When the band of the umbrella of SiH3 bonded to Si (2 modes per cell) at the reacting site after the step Si2H6(g) → SiH3* + SiH3* (at the two atoms of one dimer (bare Si and bare Si)) on Si(001)-2×1 with all other surface sites capped by H (cell covering 2.4 square nanometres) is calculated with PBEsol (remark: not checked against measurements; the product may have lower forms), the infrared band strength per cell for out-of-plane polarisation is 170 km/mol.